First-principles data

Hf2ZrVN4 in P4mm, No. 99, at the lattice parameters of Hf2ZrTiN4 by hybrid DFT (HSE06) -> theoretical band gap 0.00 eV
In2Al2N3Sb in Pm, No. 6, biaxially strained by +3% in the (100) plane by r2SCAN+SOC -> D(E) averaged from about 0.2 eV below to about 0.2 eV above EF 0.110 states/eV per atom, ΔE vs. the undeformed cell 18.51 meV per atom, average of the two in-plane principal stresses (tension taken as positive) 5.761 GPa
infinite-layer SrCuO2 in P4/mmm, +3.6% uniaxial strain along [110] by LAK -> volume per atom 13.9 Å^3/atom
BaTaNbF6 in P312, No. 149 by DFT-PBEsol -> volume per atom 14.8 Å^3/atom
Al6N5P in P31m, No. 157, biaxially strained by -1.2% in the (0001) plane by LAK -> theoretical direct band gap 4.317 eV
ScFe4Au in F-43m, No. 216 by DFT (r2SCAN) -> lowest ω_opt(Γ) (< 0 if imaginary) 107.7 cm-1
Ca2Co2BSi in Immm, No. 71, (100)-plane biaxial strain: -3%, cell clamped out of plane by hybrid DFT (HSE06) -> D(E) averaged from about 0.2 eV below to about 0.2 eV above EF 0.289 states/eV per atom, ΔE vs. the undeformed cell 22.81 meV per atom, average of the two in-plane principal stresses (tension taken as positive) -7.409 GPa
ordered PbSnSeTe0.5S0.5 in Cm, No. 8, uniaxially strained by +1.6% along [010] by DFT-PBEsol (remark: doubtful: this method may have relaxed the cell to another structure than the given one; without LO-TO splitting) -> highest phonon wavenumber at q = 0 (without LO–TO splitting) 166 cm-1
InCoF6 in R-3, No. 148 by DFT (LDA) -> D(E) averaged from about 0.2 eV below to about 0.2 eV above EF 0.951 states/eV per atom, spin polarization around the Fermi energy -99.70 %, largest local magnetic moment (spin contribution) 3.083 μB
ordered In0.2Al0.8N in R-3m, No. 166, biaxially strained by -1.6% in the (0001) plane by DFT (r2SCAN) -> lowest ω_opt(Γ) (< 0 if imaginary) 123.7 cm-1, κl,avg (300 K) 24.45 W m-1 K-1, lattice thermal conductivity perpendicular to the c axis at 300 K 29.09 W m-1 K-1, phonon thermal conductivity along the c-axis at 300 K 15.15 W m-1 K-1, isotopically pure lattice thermal conductivity κ_pure at 300 K, averaged over x, y and z 24.48 W m-1 K-1
Mg3Y in Pm-3m, No. 221 by MS1 -> volume per atom 25.5 Å^3/atom
PdSnSeS2 in C2/m, No. 12 by SCAN+rVV10 -> volume per atom 24.3 Å^3/atom